Task: estimate the PET-OMat-S (machine-learned potential) result for LiGaTe2 (R3m).
Answer: E_form -0.6 eV per atom

Task: estimate the HSE06@PBE result for the (11-20) surface of Mg2ZnS3 (P-3m1) (5.4 Å film) (remark: doubtful: the step to a band edge, which was taken from another method's bands, may not hold here).
Answer: electron affinity 4.0 eV